Relaxed structures from a DFT study of an adlayer of Me-amd on Al-terminated Ni2Al3(10-11)

They can include metastable forms and reference structures, such as a clean host or a free molecule. Learned potentials proposed many of the starting structures, and made any amorphous part.

A slab (Al60C8H18N4Ni30), relaxed in rev-vdW-DF2 with the first 50 atoms held:
120
Lattice="11.7163 0 0 -5.5533 10.3166 0 0 0 27.5" pbc="T T F"
Al 5.361 1.13 6
Al 1.908 3.193 6
Al -1.546 5.256 6
Al 6.716 7.32 6
Al 3.262 9.383 6
Al 2.685 0.572 6.108
Al 8.154 1.882 6.054
Al -0.769 2.635 6.108
Al 4.7 3.946 6.054
Al 7.493 4.698 6.108
Al 1.246 6.009 6.054
Al 4.039 6.762 6.108
Al -2.208 8.072 6.054
Al 0.585 8.825 6.108
Al 6.055 10.136 6.054
Ni 9.837 0.777 7.418
Ni 6.383 2.841 7.418
Ni 2.929 4.904 7.418
Ni -0.524 6.967 7.418
Ni -3.978 9.031 7.418
Ni 7.162 0.221 7.528
Ni 3.708 2.284 7.528
Ni 0.254 4.348 7.528
Ni -3.2 6.411 7.528
Ni 5.063 8.474 7.528
Al 2.598 0.427 8.839
Al -0.856 2.49 8.839
Al 7.407 4.553 8.839
Al 3.953 6.617 8.839
Al 0.499 8.68 8.839
Al 5.391 1.179 8.892
Al 8.184 1.932 8.946
Al 1.937 3.243 8.892
Al 4.73 3.995 8.946
Al -1.517 5.306 8.892
Al 1.276 6.059 8.946
Al 6.746 7.369 8.892
Al -2.178 8.122 8.946
Al 3.292 9.433 8.892
Al 6.085 10.185 8.946
Ni 7.074 0.074 10.257
Ni 3.62 2.138 10.257
Ni 0.166 4.201 10.257
Ni -3.287 6.264 10.257
Ni 4.975 8.328 10.257
Ni 0.945 1.582 10.366
Ni 9.207 3.645 10.366
Ni 5.753 5.708 10.366
Ni 2.299 7.771 10.366
Ni -1.155 9.835 10.366
Al 8.098 1.808 11.648
Al -2.232 7.991 11.632
Al 6.018 10.05 11.639
Al 2.637 0.465 11.732
Al 5.427 1.25 11.709
Al -0.833 2.526 11.713
Al 1.963 3.3 11.733
Al 4.623 3.869 11.698
Al 7.41 4.573 11.705
Al -1.496 5.355 11.746
Al 1.198 5.915 11.693
Al 6.791 7.412 11.743
Al 3.332 9.493 11.72
Al 3.967 6.66 11.752
Al 0.535 8.722 11.76
Ni 9.887 0.882 13.232
Ni 0.835 1.384 13.181
Ni 9.098 3.453 13.187
Ni 5.637 5.55 13.2
Ni -0.45 7.021 13.247
Ni -3.915 9.12 13.241
Ni -1.25 9.626 13.237
Ni 6.402 2.963 13.281
Ni 2.971 4.992 13.299
Ni 2.192 7.583 13.259
Al 5.317 1.149 14.338
Al 7.973 1.627 14.43
Al 1.926 3.17 14.379
Al 7.565 4.805 14.438
Al -1.489 5.196 14.418
Al 6.686 7.335 14.414
Al -2.379 7.741 14.376
Al 3.23 9.397 14.36
Al 5.879 9.864 14.42
Al 2.705 0.612 14.504
Al -0.719 2.675 14.484
Al 1.157 5.863 14.648
Al 4.033 6.731 14.623
Al 0.556 8.76 14.645
Al 4.614 3.858 14.664
N 4.829 4.234 16.581
N 1.035 6.152 16.586
N 4.176 6.485 16.565
N 0.369 8.4 16.569
H 5.795 0.146 16.829
H 3.159 8.297 16.819
H 4.979 2.176 16.863
H 2.048 4.342 16.861
C 4.684 5.417 17.196
C 0.523 7.226 17.201
C 5.246 3.095 17.403
C 1.351 4.986 17.416
C 3.862 7.661 17.379
C -0.032 9.552 17.38
H 6.337 3.074 17.582
H 0.459 4.376 17.645
H 4.753 8.277 17.598
H -1.122 9.591 17.564
H 3.371 7.387 18.328
H 0.497 9.588 18.346
H 4.722 3.065 18.371
H 1.845 5.273 18.359
C 5.136 5.554 18.634
C 0.079 7.108 18.643
H 6.005 4.914 18.826
H -0.779 7.762 18.839
H -0.216 6.08 18.877
H 5.419 6.587 18.86
H 4.344 5.258 19.342
H 0.882 7.396 19.343

A slab (Al60C12H27N6Ni30), relaxed in rev-vdW-DF2 with the first 50 atoms held:
135
Lattice="11.7163 0 0 -5.5533 10.3166 0 0 0 27.5" pbc="T T F"
Al 5.361 1.13 6
Al 1.908 3.193 6
Al -1.546 5.256 6
Al 6.716 7.32 6
Al 3.262 9.383 6
Al 2.685 0.572 6.108
Al 8.154 1.882 6.054
Al -0.769 2.635 6.108
Al 4.7 3.946 6.054
Al 7.493 4.698 6.108
Al 1.246 6.009 6.054
Al 4.039 6.762 6.108
Al -2.208 8.072 6.054
Al 0.585 8.825 6.108
Al 6.055 10.136 6.054
Ni 9.837 0.777 7.418
Ni 6.383 2.841 7.418
Ni 2.929 4.904 7.418
Ni -0.524 6.967 7.418
Ni -3.978 9.031 7.418
Ni 7.162 0.221 7.528
Ni 3.708 2.284 7.528
Ni 0.254 4.348 7.528
Ni -3.2 6.411 7.528
Ni 5.063 8.474 7.528
Al 2.598 0.427 8.839
Al -0.856 2.49 8.839
Al 7.407 4.553 8.839
Al 3.953 6.617 8.839
Al 0.499 8.68 8.839
Al 5.391 1.179 8.892
Al 8.184 1.932 8.946
Al 1.937 3.243 8.892
Al 4.73 3.995 8.946
Al -1.517 5.306 8.892
Al 1.276 6.059 8.946
Al 6.746 7.369 8.892
Al -2.178 8.122 8.946
Al 3.292 9.433 8.892
Al 6.085 10.185 8.946
Ni 7.074 0.074 10.257
Ni 3.62 2.138 10.257
Ni 0.166 4.201 10.257
Ni -3.287 6.264 10.257
Ni 4.975 8.328 10.257
Ni 0.945 1.582 10.366
Ni 9.207 3.645 10.366
Ni 5.753 5.708 10.366
Ni 2.299 7.771 10.366
Ni -1.155 9.835 10.366
Al -2.226 7.992 11.635
Al 6.007 10.063 11.641
Al 2.633 0.46 11.714
Al 5.413 1.26 11.708
Al 8.078 1.8 11.696
Al -0.841 2.523 11.711
Al 1.967 3.298 11.732
Al 4.637 3.87 11.706
Al 7.419 4.598 11.743
Al -1.477 5.362 11.71
Al 1.211 5.916 11.687
Al 6.792 7.432 11.716
Al 3.343 9.496 11.706
Al 3.984 6.662 11.769
Al 0.547 8.734 11.761
Ni 0.841 1.385 13.171
Ni 9.089 3.477 13.171
Ni -0.439 7.035 13.215
Ni -3.918 9.144 13.231
Ni -1.248 9.621 13.231
Ni 9.862 0.905 13.263
Ni 6.425 2.954 13.297
Ni 2.975 4.991 13.295
Ni 5.65 5.523 13.262
Ni 2.198 7.575 13.263
Al 5.457 1.079 14.316
Al -1.498 5.225 14.339
Al 3.138 9.463 14.314
Al 1.912 3.177 14.374
Al 6.696 7.341 14.352
Al -2.383 7.743 14.375
Al 5.851 9.863 14.41
Al 2.759 0.656 14.466
Al -0.714 2.699 14.458
Al 7.53 4.695 14.601
Al 1.14 5.851 14.634
Al 4.038 6.729 14.64
Al 8.074 1.816 14.668
Al 4.592 3.803 14.661
Al 0.54 8.728 14.657
N 8.358 2.212 16.581
N 4.603 4.134 16.608
N 7.805 4.489 16.551
N 0.925 6.106 16.585
N 4.067 6.421 16.588
N 0.315 8.368 16.58
H 4.695 2.062 16.793
H 6.921 6.365 16.849
H 3.171 8.296 16.762
H 5.78 0.114 16.855
H 8.477 0.155 16.882
H 1.866 4.261 16.878
C 8.315 3.416 17.17
C 4.404 5.298 17.242
C 0.413 7.18 17.197
C 7.664 5.715 17.339
C 8.784 1.076 17.399
C 4.812 2.945 17.436
C 1.139 4.906 17.394
H -3.112 6.297 17.386
C 3.743 7.599 17.392
C -0.085 9.52 17.388
H 9.882 1.026 17.526
H 0.217 4.307 17.514
H -1.18 9.586 17.533
H 4.646 8.137 17.738
H 5.824 2.907 17.878
H 4.062 2.856 18.24
H 3.113 7.356 18.263
H 8.308 1.075 18.394
H 1.547 5.143 18.39
H 7.312 5.516 18.363
H 0.408 9.533 18.375
C 8.897 3.564 18.562
C -0.099 7.055 18.618
H 9.746 2.883 18.696
H -2.465 4.586 18.733
C 4.563 5.353 18.749
H -0.422 6.03 18.83
H -0.953 7.724 18.781
H 5.259 4.586 19.104
H 4.94 6.331 19.069
H 8.157 3.33 19.346
H 3.6 5.184 19.259
H 0.675 7.32 19.358

A slab (Al60C12H27N6Ni30), relaxed in rev-vdW-DF2 with the first 50 atoms held:
135
Lattice="11.7163 0 0 -5.5533 10.3166 0 0 0 27.5" pbc="T T F"
Al 5.361 1.13 6
Al 1.908 3.193 6
Al -1.546 5.256 6
Al 6.716 7.32 6
Al 3.262 9.383 6
Al 2.685 0.572 6.108
Al 8.154 1.882 6.054
Al -0.769 2.635 6.108
Al 4.7 3.946 6.054
Al 7.493 4.698 6.108
Al 1.246 6.009 6.054
Al 4.039 6.762 6.108
Al -2.208 8.072 6.054
Al 0.585 8.825 6.108
Al 6.055 10.136 6.054
Ni 9.837 0.777 7.418
Ni 6.383 2.841 7.418
Ni 2.929 4.904 7.418
Ni -0.524 6.967 7.418
Ni -3.978 9.031 7.418
Ni 7.162 0.221 7.528
Ni 3.708 2.284 7.528
Ni 0.254 4.348 7.528
Ni -3.2 6.411 7.528
Ni 5.063 8.474 7.528
Al 2.598 0.427 8.839
Al -0.856 2.49 8.839
Al 7.407 4.553 8.839
Al 3.953 6.617 8.839
Al 0.499 8.68 8.839
Al 5.391 1.179 8.892
Al 8.184 1.932 8.946
Al 1.937 3.243 8.892
Al 4.73 3.995 8.946
Al -1.517 5.306 8.892
Al 1.276 6.059 8.946
Al 6.746 7.369 8.892
Al -2.178 8.122 8.946
Al 3.292 9.433 8.892
Al 6.085 10.185 8.946
Ni 7.074 0.074 10.257
Ni 3.62 2.138 10.257
Ni 0.166 4.201 10.257
Ni -3.287 6.264 10.257
Ni 4.975 8.328 10.257
Ni 0.945 1.582 10.366
Ni 9.207 3.645 10.366
Ni 5.753 5.708 10.366
Ni 2.299 7.771 10.366
Ni -1.155 9.835 10.366
Al 1.218 5.944 11.63
Al 6.019 10.061 11.641
Al 2.625 0.485 11.747
Al 5.432 1.232 11.725
Al 8.085 1.803 11.696
Al -0.849 2.499 11.7
Al 1.951 3.312 11.722
Al 4.654 3.85 11.694
Al -1.455 5.353 11.724
Al 6.777 7.436 11.71
Al -2.256 7.974 11.688
Al 0.523 8.71 11.721
Al 3.33 9.502 11.714
Al 7.427 4.602 11.753
Al 3.989 6.661 11.754
Ni 0.833 1.364 13.238
Ni 9.086 3.481 13.193
Ni 3.005 4.978 13.239
Ni 2.205 7.561 13.237
Ni -3.894 9.104 13.223
Ni -1.285 9.669 13.19
Ni 9.873 0.9 13.283
Ni 6.428 2.93 13.285
Ni 5.653 5.517 13.252
Ni -0.473 7.087 13.274
Al -1.683 5.353 14.35
Al 1.032 5.626 14.345
Al 6.837 7.259 14.332
Al 3.229 9.4 14.344
Al 5.287 1.168 14.351
Al -0.674 2.821 14.4
Al 2.039 3.096 14.352
Al 5.862 9.776 14.373
Al 0.632 8.937 14.451
Al 8.047 1.76 14.65
Al 7.469 4.619 14.64
Al 4.056 6.73 14.627
Al 2.633 0.489 14.657
Al 4.613 3.822 14.652
Al -2.255 7.978 14.68
N 2.366 0.074 16.568
H 0.802 1.466 16.593
N 8.271 2.129 16.581
N 4.512 4.121 16.593
N 7.612 4.375 16.582
N 3.862 6.372 16.561
N -1.97 8.406 16.593
H -0.781 6.687 16.721
H 6.597 6.188 16.828
H 3.744 8.434 16.816
H 8.419 0.073 16.856
H 5.524 2.31 16.858
C 8.13 3.308 17.204
C 4.006 5.2 17.2
C -2.543 9.428 17.241
C 1.449 0.939 17.312
C 8.699 0.99 17.392
C 4.844 2.963 17.425
C 7.287 5.546 17.396
C -1.111 7.512 17.368
C 3.46 7.525 17.367
H 2.368 7.571 17.54
H 9.793 0.963 17.553
H 8.173 6.159 17.636
H 3.959 2.358 17.688
H -0.204 8.028 17.734
H 1.964 1.72 17.902
H 0.796 0.36 17.988
H -1.628 7.07 18.239
H 6.78 5.268 18.337
H 3.977 7.561 18.34
H 8.194 0.96 18.372
H 5.362 3.256 18.355
C 8.597 3.441 18.638
C 3.556 5.094 18.642
C -2.433 9.493 18.748
H 9.488 2.824 18.809
H 2.675 5.722 18.818
H 3.294 4.061 18.896
H 8.853 4.479 18.873
H -1.38 9.396 19.051
H 2.736 0.117 19.151
H -2.981 8.662 19.223
H 4.341 5.423 19.344
H 7.824 3.113 19.354

A slab (Al60C12H27N6Ni30), relaxed in rev-vdW-DF2 with the first 50 atoms held:
135
Lattice="11.7163 0 0 -5.5533 10.3166 0 0 0 27.5" pbc="T T F"
Al 5.361 1.13 6
Al 1.908 3.193 6
Al -1.546 5.256 6
Al 6.716 7.32 6
Al 3.262 9.383 6
Al 2.685 0.572 6.108
Al 8.154 1.882 6.054
Al -0.769 2.635 6.108
Al 4.7 3.946 6.054
Al 7.493 4.698 6.108
Al 1.246 6.009 6.054
Al 4.039 6.762 6.108
Al -2.208 8.072 6.054
Al 0.585 8.825 6.108
Al 6.055 10.136 6.054
Ni 9.837 0.777 7.418
Ni 6.383 2.841 7.418
Ni 2.929 4.904 7.418
Ni -0.524 6.967 7.418
Ni -3.978 9.031 7.418
Ni 7.162 0.221 7.528
Ni 3.708 2.284 7.528
Ni 0.254 4.348 7.528
Ni -3.2 6.411 7.528
Ni 5.063 8.474 7.528
Al 2.598 0.427 8.839
Al -0.856 2.49 8.839
Al 7.407 4.553 8.839
Al 3.953 6.617 8.839
Al 0.499 8.68 8.839
Al 5.391 1.179 8.892
Al 8.184 1.932 8.946
Al 1.937 3.243 8.892
Al 4.73 3.995 8.946
Al -1.517 5.306 8.892
Al 1.276 6.059 8.946
Al 6.746 7.369 8.892
Al -2.178 8.122 8.946
Al 3.292 9.433 8.892
Al 6.085 10.185 8.946
Ni 7.074 0.074 10.257
Ni 3.62 2.138 10.257
Ni 0.166 4.201 10.257
Ni -3.287 6.264 10.257
Ni 4.975 8.328 10.257
Ni 0.945 1.582 10.366
Ni 9.207 3.645 10.366
Ni 5.753 5.708 10.366
Ni 2.299 7.771 10.366
Ni -1.155 9.835 10.366
Al 1.219 5.943 11.627
Al 6.019 10.06 11.642
Al 2.625 0.483 11.746
Al 5.433 1.233 11.723
Al 8.085 1.803 11.697
Al -0.849 2.498 11.697
Al 1.951 3.311 11.721
Al 4.655 3.851 11.697
Al -1.455 5.354 11.723
Al 6.776 7.435 11.714
Al -2.258 7.974 11.689
Al 0.521 8.708 11.716
Al 3.33 9.503 11.712
Al 7.425 4.604 11.756
Al 3.992 6.663 11.758
Ni 0.836 1.367 13.237
Ni 9.088 3.484 13.188
Ni 3.004 4.974 13.233
Ni 2.204 7.56 13.232
Ni -3.896 9.104 13.227
Ni -1.284 9.668 13.19
Ni 9.875 0.9 13.28
Ni 6.431 2.93 13.292
Ni 5.646 5.518 13.267
Ni -0.473 7.088 13.273
Al 5.294 1.167 14.347
Al -1.682 5.354 14.348
Al 1.03 5.623 14.339
Al 6.822 7.265 14.339
Al 3.24 9.394 14.34
Al -0.672 2.823 14.395
Al 2.04 3.098 14.352
Al 0.635 8.939 14.441
Al 5.869 9.792 14.381
Al 7.472 4.621 14.641
Al 4.03 6.717 14.646
Al 2.639 0.491 14.654
Al 8.061 1.762 14.656
Al 4.61 3.819 14.662
Al -2.259 7.976 14.68
N 2.392 0.09 16.568
H 0.847 1.502 16.607
N 8.357 2.153 16.576
N 4.54 4.114 16.609
N 7.627 4.378 16.584
N 3.732 6.315 16.564
H 2.791 8.183 16.648
N -1.966 8.408 16.591
H -0.795 6.676 16.719
H 8.82 0.128 16.788
H 5.515 2.271 16.791
H 6.581 6.176 16.822
C 8.181 3.327 17.201
C 4.01 5.178 17.225
C -2.519 9.441 17.239
C 1.505 0.98 17.319
C 3.125 7.397 17.34
C 8.897 1.052 17.375
C 4.93 2.959 17.419
C 7.277 5.545 17.395
C -1.113 7.507 17.365
H 9.966 1.188 17.624
H 8.152 6.173 17.638
H -0.198 8.015 17.724
H 4.06 2.394 17.8
H 2.046 1.765 17.88
H 2.234 7.07 17.903
H 0.863 0.423 18.022
H 3.84 7.858 18.048
H -1.63 7.073 18.24
H 8.332 0.9 18.311
H 5.57 3.242 18.272
H 6.769 5.262 18.333
C 8.653 3.464 18.633
C 3.664 5.112 18.696
C -2.387 9.516 18.743
H 9.62 2.96 18.761
H 2.569 5.168 18.815
H 8.777 4.512 18.92
H -1.33 9.411 19.031
H 2.799 0.148 19.145
H 4.003 4.191 19.173
H 4.088 5.966 19.244
H -2.936 8.696 19.234
H 7.947 2.997 19.34

A slab (Al60C16H36N8Ni30), relaxed in rev-vdW-DF2 with the first 50 atoms held:
150
Lattice="11.7163 0 0 -5.5533 10.3166 0 0 0 27.5" pbc="T T F"
Al 5.361 1.13 6
Al 1.908 3.193 6
Al -1.546 5.256 6
Al 6.716 7.32 6
Al 3.262 9.383 6
Al 2.685 0.572 6.108
Al 8.154 1.882 6.054
Al -0.769 2.635 6.108
Al 4.7 3.946 6.054
Al 7.493 4.698 6.108
Al 1.246 6.009 6.054
Al 4.039 6.762 6.108
Al -2.208 8.072 6.054
Al 0.585 8.825 6.108
Al 6.055 10.136 6.054
Ni 9.837 0.777 7.418
Ni 6.383 2.841 7.418
Ni 2.929 4.904 7.418
Ni -0.524 6.967 7.418
Ni -3.978 9.031 7.418
Ni 7.162 0.221 7.528
Ni 3.708 2.284 7.528
Ni 0.254 4.348 7.528
Ni -3.2 6.411 7.528
Ni 5.063 8.474 7.528
Al 2.598 0.427 8.839
Al -0.856 2.49 8.839
Al 7.407 4.553 8.839
Al 3.953 6.617 8.839
Al 0.499 8.68 8.839
Al 5.391 1.179 8.892
Al 8.184 1.932 8.946
Al 1.937 3.243 8.892
Al 4.73 3.995 8.946
Al -1.517 5.306 8.892
Al 1.276 6.059 8.946
Al 6.746 7.369 8.892
Al -2.178 8.122 8.946
Al 3.292 9.433 8.892
Al 6.085 10.185 8.946
Ni 7.074 0.074 10.257
Ni 3.62 2.138 10.257
Ni 0.166 4.201 10.257
Ni -3.287 6.264 10.257
Ni 4.975 8.328 10.257
Ni 0.945 1.582 10.366
Ni 9.207 3.645 10.366
Ni 5.753 5.708 10.366
Ni 2.299 7.771 10.366
Ni -1.155 9.835 10.366
Al 6.034 10.063 11.625
Al 5.422 1.244 11.716
Al 8.083 1.795 11.694
Al -0.843 2.507 11.682
Al 1.962 3.329 11.688
Al 4.639 3.859 11.701
Al 7.418 4.598 11.734
Al -1.468 5.363 11.724
Al 1.191 5.944 11.694
Al 6.789 7.443 11.69
Al -2.233 7.978 11.709
Al 3.353 9.502 11.694
Al 2.65 0.479 11.755
Al 3.986 6.661 11.754
Al 0.542 8.746 11.785
Ni 9.087 3.485 13.15
Ni 9.896 0.915 13.246
Ni 0.84 1.375 13.19
Ni 5.646 5.504 13.245
Ni 2.21 7.577 13.245
Ni -3.883 9.114 13.219
Ni 6.423 2.928 13.273
Ni 2.976 5.018 13.267
Ni -0.467 7.088 13.299
Ni -1.257 9.635 13.296
Al 5.395 1.115 14.329
Al 1.981 3.154 14.276
Al -1.64 5.342 14.339
Al 6.837 7.257 14.291
Al 3.188 9.454 14.291
Al 5.857 9.776 14.336
Al -0.685 2.822 14.37
Al 2.652 0.555 14.626
Al 7.483 4.612 14.576
Al 1.108 5.823 14.613
Al 4.079 6.742 14.62
Al 8.089 1.772 14.651
Al 4.566 3.8 14.653
Al -2.298 7.98 14.74
Al 0.623 8.746 14.687
H 0.887 1.82 16.441
N 2.241 0.231 16.535
N 7.655 4.377 16.511
N 8.488 2.205 16.553
N 4.497 4.125 16.613
N 1.129 6.087 16.574
N 4.181 6.451 16.591
N 0.873 8.416 16.641
H 9.211 0.26 16.748
H 1.577 4.052 16.685
N -2.334 8.428 16.706
H 3.769 8.489 16.736
H 6.423 0.182 16.795
H 4.437 2.044 16.801
H 6.4 6.01 16.788
H 8.079 6.373 17.03
C 8.292 3.392 17.147
H -1.434 6.574 17.087
C 1.403 1.22 17.207
C 7.325 5.608 17.213
C 9.233 1.203 17.31
C 1.192 4.846 17.34
C 4.393 5.298 17.25
C 1.052 7.235 17.256
C 4.234 7.702 17.346
C -2.889 9.513 17.269
H 10.296 1.476 17.434
C 4.659 2.92 17.43
H 5.278 8.029 17.534
C 0.815 9.625 17.462
C -1.813 7.442 17.647
H 0.187 4.521 17.676
H 0.627 0.747 17.832
H 1.982 1.921 17.837
H 5.694 2.807 17.804
H -0.129 9.706 18.036
H 1.853 4.901 18.215
H -0.998 7.864 18.241
H 1.66 9.704 18.166
H 8.802 1.02 18.31
H 3.967 2.893 18.289
H 7.18 5.472 18.295
H 3.701 7.667 18.306
H -2.569 7.089 18.366
C 8.859 3.61 18.535
H 9.88 3.207 18.586
H 8.906 4.67 18.798
C 4.569 5.312 18.761
C 1.133 7.157 18.773
C -3.065 9.556 18.776
H 2.342 0.261 19.139
H 5.284 4.544 19.077
H 4.937 6.278 19.121
H 2.117 6.793 19.099
H -3.942 8.959 19.081
H 0.394 6.437 19.155
H 8.268 3.086 19.306
H 3.621 5.096 19.279
H 0.954 8.118 19.261
H -2.195 9.138 19.296

A slab (Al60C16H36N8Ni30), relaxed in rev-vdW-DF2 with the first 50 atoms held:
150
Lattice="11.7163 0 0 -5.5533 10.3166 0 0 0 27.5" pbc="T T F"
Al 5.361 1.13 6
Al 1.908 3.193 6
Al -1.546 5.256 6
Al 6.716 7.32 6
Al 3.262 9.383 6
Al 2.685 0.572 6.108
Al 8.154 1.882 6.054
Al -0.769 2.635 6.108
Al 4.7 3.946 6.054
Al 7.493 4.698 6.108
Al 1.246 6.009 6.054
Al 4.039 6.762 6.108
Al -2.208 8.072 6.054
Al 0.585 8.825 6.108
Al 6.055 10.136 6.054
Ni 9.837 0.777 7.418
Ni 6.383 2.841 7.418
Ni 2.929 4.904 7.418
Ni -0.524 6.967 7.418
Ni -3.978 9.031 7.418
Ni 7.162 0.221 7.528
Ni 3.708 2.284 7.528
Ni 0.254 4.348 7.528
Ni -3.2 6.411 7.528
Ni 5.063 8.474 7.528
Al 2.598 0.427 8.839
Al -0.856 2.49 8.839
Al 7.407 4.553 8.839
Al 3.953 6.617 8.839
Al 0.499 8.68 8.839
Al 5.391 1.179 8.892
Al 8.184 1.932 8.946
Al 1.937 3.243 8.892
Al 4.73 3.995 8.946
Al -1.517 5.306 8.892
Al 1.276 6.059 8.946
Al 6.746 7.369 8.892
Al -2.178 8.122 8.946
Al 3.292 9.433 8.892
Al 6.085 10.185 8.946
Ni 7.074 0.074 10.257
Ni 3.62 2.138 10.257
Ni 0.166 4.201 10.257
Ni -3.287 6.264 10.257
Ni 4.975 8.328 10.257
Ni 0.945 1.582 10.366
Ni 9.207 3.645 10.366
Ni 5.753 5.708 10.366
Ni 2.299 7.771 10.366
Ni -1.155 9.835 10.366
Al 4.683 3.87 11.614
Al 5.427 1.244 11.708
Al 8.125 1.788 11.7
Al 1.999 3.315 11.681
Al 7.455 4.607 11.749
Al -1.483 5.372 11.72
Al 1.175 5.928 11.69
Al 3.961 6.634 11.677
Al 6.774 7.456 11.689
Al -2.262 7.985 11.713
Al 3.339 9.488 11.726
Al 5.996 10.068 11.696
Al 2.631 0.464 11.754
Al -0.814 2.552 11.781
Al 0.517 8.739 11.761
Ni 0.848 1.379 13.242
Ni 6.478 2.917 13.207
Ni 2.996 5.027 13.22
Ni 5.641 5.504 13.181
Ni 2.171 7.611 13.165
Ni 9.883 0.9 13.3
Ni 9.105 3.464 13.276
Ni -0.475 7.062 13.299
Ni -3.933 9.152 13.275
Ni -1.251 9.62 13.267
Al 5.522 1.029 14.32
Al 1.84 3.243 14.272
Al 4.501 3.547 14.306
Al -1.54 5.265 14.333
Al 6.771 7.299 14.278
Al 3.144 9.476 14.341
Al 4.115 6.948 14.359
Al 2.744 0.573 14.606
Al 7.446 4.7 14.606
Al 1.19 5.842 14.617
Al 5.907 9.966 14.627
Al 8.068 1.823 14.709
Al -0.736 2.576 14.672
Al -2.349 7.945 14.678
Al 0.581 8.698 14.688
H 2.964 4.546 16.444
H 5.668 5.992 16.42
N 7.016 4.396 16.505
N 1.639 6.157 16.515
N 2.821 0.313 16.572
N -0.58 2.255 16.635
N 7.955 2.26 16.648
N -2.454 8.301 16.639
N 0.722 8.302 16.63
N 5.873 10.245 16.593
H 2.338 2.341 16.7
H 6.408 8.233 16.744
H -0.563 4.338 16.786
H -2.471 6.22 16.816
H 0.06 10.266 16.946
H 8.658 0.317 16.997
C 7.408 3.339 17.224
C 2.485 5.184 17.201
C 6.169 5.374 17.181
C 1.263 7.228 17.22
C -0.426 1.078 17.265
C 2.8 1.564 17.326
C -2.596 9.485 17.255
C -0.683 3.466 17.448
C 5.904 8.998 17.353
C -2.352 7.099 17.467
C 0.362 9.384 17.531
C 8.344 1.204 17.568
H 3.824 1.918 17.564
H 4.881 8.618 17.553
H 5.38 4.889 17.779
H 3.288 5.673 17.776
H 6.736 6.057 17.839
H -1.669 3.559 17.944
H 1.92 4.523 17.883
H -1.367 7.012 17.966
H 7.518 0.919 18.23
H 9.168 1.52 18.213
H 0.104 3.535 18.218
H -3.14 7.043 18.237
H -0.461 9.098 18.192
H 1.202 9.667 18.174
H 2.223 1.51 18.259
H 6.445 9.07 18.306
C 7.2 3.359 18.727
C 1.493 7.237 18.72
C -0.424 1.028 18.788
C -2.589 9.551 18.777
H 6.271 2.825 18.998
H 2.437 7.758 18.963
H 3.585 0.067 19.13
H 7.119 4.381 19.107
H 1.561 6.221 19.121
H 10.654 0.212 19.152
H 0.587 0.845 19.179
H -0.778 1.959 19.239
H -2.212 8.633 19.235
H -3.602 9.713 19.172
H 8.022 2.866 19.258
H 0.689 7.757 19.253
